We ran vdW-DF-cx on orthorhombic PdTiHf (space group Pnma, No. 62) (remark: doubtful: it includes the strain energy of another functional's geometry) and found that its ΔE$_f$ is -0.38 eV atom⁻¹.

We ran HISS+SOC on the cubic AlZnIr$_2$ (110) surface (space group Fm$\bar{3}$m, No. 225) (6.3 Å thick layer) and found that its work function is 4.89 eV.

We ran WC on the trigonal MnBaP$_2$Se$_8$ (11$\bar{2}$0) surface (space group P$\bar{3}$, No. 147) (9.1 Å thick layer) (remark: doubtful: it includes the strain energy of another functional's geometry) and found that its surface energy is 0.27 J m⁻².

When the (11-20) surface of InGaPSb (space group P3m1) (6.3 Å film) is calculated with GGA-PBEsol, the surface energy is 0.35 J m⁻².

When the monoclinic AgBaSbSe$_3$ (010) surface (space group P2$_1$/m, No. 11) (12.7 Å thick layer) is calculated with HISS+SOC, the computed minimum direct band gap is 1.876 eV.

When Bi substituting for Mg in MgIn2SnAs4 (space group I-42m) (1 in 5) is calculated with PET-OMat-S (machine-learned potential), the substitution energy E$_{sub}$ is 1.87 eV.

We ran r²SCAN on the monoclinic OsCs$_2$O$_2$F$_4$ (010) surface (space group C2/m, No. 12) (12.6 Å thick layer) and found that its ionization potential is 5.06 eV.

We ran r²SCAN on LaPbO2Cl (space group P21/m) and found that its direction-averaged hole mass m$_h$ (harmonic mean) is 1.641 m_0.